With OFR2, we obtain for MgNi2P2 (I4/mmm) a calculated band gap of 0.0 eV.
With MS1, we obtain for the (001) surface of Mg4Y3Cu2 (C2/m) (7.6 Å film) a calculated band gap of 0.0 eV.
Calculations on the (100) surface of Pd6Au2Ag (C2/m) (8.4 Å film) with DFT-HSE06 yield a calculated band gap of 0.0 eV.
With DFT-HSE06, we obtain for a CsMgTlTe2(010) slab (C2/m) (film thickness 7.0 Å) a calculated band gap of 2.4 eV.
Calculations on Pt3Ni (Pmmm) with DFT-PBEsol yield a calculated band gap of 0.0 eV.
With DFT-HSE06, we obtain for a SnZnGe2O6(001) slab (C2/c) (film thickness 10.6 Å) a calculated band gap of 3.5 eV.
Calculations on Th2S2SeH2 (R-3m) with HSEsol yield a calculated band gap of 3.5 eV.
Calculations on SrMgAlSi3 (P3m1) with vdW-DF2 yield a calculated band gap of 0.0 eV.
With HISS+SOC, we obtain for the (110) surface of Ba2SrCa (P4mm) (13.5 Å film) a calculated band gap of 0.0 eV.
With DFT-PBEsol, we obtain for Cr16CoNi (C2/m) a calculated band gap of 0.0 eV.
Calculations on ordered Hf0.25Zr0.75Se2 (R-3m) with DFT (LDA) (remark: doubtful: the gap is so narrow that the bands may be crossed or inverted) yield a calculated band gap of 0.1 eV.
Calculations on Ti2VPt (Ama2) with DFT-HSE06 yield a calculated band gap of 0.0 eV.
With DFT-HSE06, we obtain for a (100) film of Hf5In2 (about 13 Å thick ({211} on the underlying cubic axes), with Nb for the outermost Hf) a calculated band gap of 0.0 eV.
With DFT-r2SCAN, we obtain for a Pd2AgSn4(10-11) slab (R-3m) (film thickness 11.2 Å) a calculated band gap of 0.0 eV.
With HISS, we obtain for SnTeS4 (Pmn21) a calculated band gap of 1.4 eV.
With HSEsol, we obtain for an In2B2As3Sb(010) slab (Cm) (film thickness 7.4 Å) a calculated band gap of 0.8 eV.